Computed values

r2SCAN meta-GGA gives the (110) surface of TbAg2In (space group Fm-3m) (ending in TbAg2In over TbAg2In) a surface energy of 1.17 J/m².
HSE06 hybrid DFT gives V<sub>Ge</sub> in zinc-blende Si<sub>0.5</sub>Ge<sub>0.5</sub> (space group F-43m, no. 216) (an ordered alloy) (remark: v_Ge(+1) can rearrange into a lower defect; v_Ge(0) can rearrange into a lower defect; at or just beyond a band edge in HSE06) a (+/0) donor level above the valence band of -0.07 eV and a (+/0) donor level below the conduction band of 1.17 eV.
HSE06 hybrid DFT predicts that the (111) facet of monoclinic KHgSbS<sub>3</sub> (space group C2/c, no. 15) (terminated by S over Hg, from the bulk band edges) has an electron affinity of 2.68 eV.
r2SCAN+rVV10 predicts that the (10-1) facet of monoclinic ZrTe<sub>3</sub> (space group P2<sub>1</sub>/m, no. 11) (terminated by Te over 2 Te) has a scalar surface stress ½ Tr f (positive if tensile) of -0.3 N/m.
HSE06 hybrid DFT gives the (N<sub>O</sub> + Na<sub>i</sub>) complex in quartz (SiO<sub>2</sub>) (space group P3<sub>2</sub>21, no. 154) a (+/0) donor level above the valence band of 2.56 eV and a (+/0) donor level below the conduction band of 5.23 eV.
r2SCAN meta-GGA gives F on O's site next to Zr on Al's site in α-Al2O3 (space group R-3c) an E<sub>bind</sub> (F<sub>O</sub><sup>+</sup> + Zr<sub>Al</sub><sup>+</sup> → (F<sub>O</sub>-Zr<sub>Al</sub>)<sup>2+</sup>, > 0 is attractive) of -0.48 eV, an E<sub>bind</sub> (F<sub>O</sub><sup>+</sup> + Zr<sub>Al</sub><sup>0</sup> → (F<sub>O</sub>-Zr<sub>Al</sub>)<sup>+</sup>, > 0 is attractive) of 0.23 eV, an E<sub>bind</sub> (F<sub>O</sub><sup>+</sup> + Zr<sub>Al</sub><sup>-</sup> → (F<sub>O</sub>-Zr<sub>Al</sub>)<sup>0</sup>, > 0 is attractive) of 1.11 eV, an E<sub>bind</sub> (F<sub>O</sub><sup>-</sup> + Zr<sub>Al</sub><sup>0</sup> → (F<sub>O</sub>-Zr<sub>Al</sub>)<sup>-</sup>, > 0 is attractive) of 2.27 eV and an E<sub>bind</sub> (F<sub>O</sub><sup>-</sup> + Zr<sub>Al</sub><sup>-</sup> → (F<sub>O</sub>-Zr<sub>Al</sub>)<sup>2-</sup>, > 0 is attractive) of 2.48 eV.
r2SCAN+rVV10 predicts that the (001) facet of tetragonal Nb<sub>5</sub>Se<sub>2</sub> (space group I4/mmm, no. 139) (terminated by Se over Nb) has a cleavage energy per unit area of 33.9 meV/Å^2 and a scalar surface stress ½ Tr f (positive if tensile) of 0.3 N/m.
r2SCAN meta-GGA predicts that a single vanadium impurity atom in orthorhombic HfGe<sub>2</sub> (space group Cmcm, no. 63) (remark: it replaces Hf) has an E<sub>sol</sub> at the solubility limit of 1.18 eV, a volume change ΔV of -5.0 Å³ per solute atom and a μ<sub>solute</sub> of 1.7 μ_B.
r2SCAN+rVV10 gives the (110) facet of rock-salt ScBi (terminated by a half layer of ScBi over ScBi) a work function Φ of 4.24 eV.
r2SCAN+U predicts that the (10-12) facet of trigonal LaCrTeO<sub>6</sub> (space group P-31c, no. 163) (terminated by 2 O over 2 O and CrTe, from the bulk band edges) has an E<sub>vac</sub> − E<sub>VBM</sub> of 6.38 eV.
HSE06 hybrid DFT predicts that the (001) facet of orthorhombic Ba<sub>2</sub>CoO<sub>4</sub> (space group Pnma, no. 62) (terminated by Ba over 2 O, from the bulk band edges) has an E<sub>vac</sub> − E<sub>VBM</sub> of 4.89 eV.
r2SCAN meta-GGA gives the (110) surface of Ir3Sn7 (space group Im-3m) (ending in half a plane of Sn over IrSn2) a work function Φ of 4.21 eV.
RPA+ on HSE06's orbitals gives vacancy-mediated Ge diffusion on the Si sublattice in 4H-SiC (q = 0, unpaired electrons: 2) (remark: The program warned of gap_may_close and lost_moment; this method missed its lab check) a migration barrier at least along [2 1 0] of 5.25 eV.
r2SCAN meta-GGA gives La on Zr's site next to Sr on Zr's site in monoclinic ZrO2 (space group P21/c) (remark: the host may rearrange around La_Zr–Sr_Zr(-1)) a (-/3-) transition level above the valence band of 0.99 eV.
r2SCAN+rVV10 with HSE06 band edges predicts that V<sub>Sr</sub> in orthorhombic Sr<sub>2</sub>YAlTe<sub>5</sub> (space group Cmc2<sub>1</sub>, no. 36) (site 4a at 0 0.12 0, in the growth that favours it most) (remark: further charges may be stable) has a defect formation energy at mid-gap of 1.02 eV.
r2SCAN meta-GGA gives a configurationally random alloy of IrAl<sub>1−x</sub>Y<sub>x</sub> (x = 0.767) (space group Pm-3m, no. 221) an average nearest-neighbor distance d(Ir–Al) of 2.77 Å and an average nearest-neighbor distance d(Ir–Y) of 2.92 Å.
HSE06 hybrid DFT gives the (001) surface of LaAsTe (space group Pnma) (ending in LaTe over As, from the bulk band edges) an electron affinity of 3.71 eV.
r2SCAN+rVV10 gives monoclinic V<sub>2</sub>MoTe<sub>6</sub> (space group C2/m, no. 12) an electron affinity (EA) of a single layer of 4.75 eV, a monolayer thickness between outermost atomic centers of 3.73 Å, an interlayer d-spacing of the bulk of 7.02 Å and a nearest atom-pair distance across the interlayer gap of 3.94 Å.
r2SCAN with HSE06 band edges gives Li<sub>Sr</sub> in monoclinic SrTiSiO<sub>5</sub> (space group C2/c, no. 15) (in the growth that favours it most) a ΔE<sub>f</sub>(q = +2) with the Fermi energy at the VBM of 0.70 eV and a ΔE<sub>f</sub>(q = -1) with the Fermi energy at the VBM of 3.23 eV.
r2SCAN meta-GGA gives the (110) surface of UFe4P12 (space group Im-3) (ending in half a plane of P over P, from the bulk band edges) an E<sub>vac</sub> − E<sub>VBM</sub> of 5.41 eV.
r2SCAN meta-GGA gives the (201) facet of monoclinic Hf<sub>2</sub>Ta<sub>2</sub>C<sub>3</sub> (space group C2/m, no. 12) (terminated by Hf over C) a Δz of surface Hf (positive away from the slab center) of -0.10 Å.
r2SCAN meta-GGA gives the (10-10) facet of AlB2-type HfB<sub>2</sub> (space group P6/mmm, no. 191) (terminated by a half layer of Hf over B) a Δz of surface Hf (positive away from the slab center) of -0.08 Å.
r2SCAN+rVV10 gives the (110) facet of monoclinic BaSeF (space group C2/m, no. 12) (terminated by Ba over F, from the bulk band edges) an E<sub>vac</sub> − E<sub>VBM</sub> of 4.02 eV.
r2SCAN with HSE06 band edges predicts that F<sub>O</sub> in monoclinic YBiO<sub>4</sub> (space group P2/c, no. 13) (site 4g at 0.24 0.06 0.57, in equilibrium with the phases into which the crystal would decompose) has a ΔE<sub>f</sub>(q = +1) with the Fermi energy at the VBM of -1.30 eV.
r2SCAN with HSE06 band edges gives Al on Zn's site in Mg3ZnO4 (space group Pmmm) (in the growth that favours it most) a defect formation energy at mid-gap of -0.09 eV.
HSE06 hybrid DFT predicts that the (La<sub>Hf</sub> + Mg<sub>Hf</sub>) complex in monoclinic HfO<sub>2</sub> (space group P2<sub>1</sub>/c, no. 14) (remark: the host may rearrange around La_Hf–Mg_Hf(+2); the host may rearrange around La_Hf(+1); the host may rearrange around Mg_Hf(+1)) has an E<sub>bind</sub> (La<sub>Hf</sub><sup>+</sup> + Mg<sub>Hf</sub><sup>+</sup> → (La<sub>Hf</sub>-Mg<sub>Hf</sub>)<sup>2+</sup>, > 0 is attractive) of 0.53 eV.
r2SCAN+rVV10 with HSE06 band edges gives F<sub>Se</sub> in orthorhombic BaLaAgSe<sub>2</sub>S (space group Cmcm, no. 63) (remark: further charges may be stable) a photoluminescence linewidth at 300 K for recombination of a valence-band hole with the defect in charge state -1 of 0.43 eV.
r2SCAN meta-GGA predicts that the (100) facet of tongbaite (Cr<sub>3</sub>C<sub>2</sub>) (terminated by Cr over C) has a surface energy of 2.58 J/m².
HSE06 hybrid DFT predicts that the (V<sub>O</sub> + H<sub>i</sub>) complex in α-quartz GeO<sub>2</sub> (remark: the host may rearrange around H_i(-1)) has an E<sub>bind</sub> (V<sub>O</sub><sup>0</sup> + H<sub>i</sub><sup>-</sup> → (V<sub>O</sub>-H<sub>i</sub>)<sup>-</sup>, > 0 is attractive) of 0.48 eV.
r2SCAN+U predicts that a configurationally random alloy of Sr<sub>2</sub>V<sub>0.625</sub>Sn<sub>0.375</sub>O<sub>4</sub> (space group I4/mmm, no. 139) has an average volume per atom of 13.9 Å^3/atom.
r2SCAN+rVV10 gives the (001) surface of Ba3AlAs3 (space group Cmce) (ending in Ba over 2 Ba) a surface energy of 0.46 J/m².
r2SCAN meta-GGA predicts that the (010) facet of orthorhombic BaSiN<sub>2</sub> (space group Cmce, no. 64) (terminated by Ba over 2 N) (remark: The ionisation energy lies outside the usual range, so it may be wrong) has a surface energy of 0.53 J/m².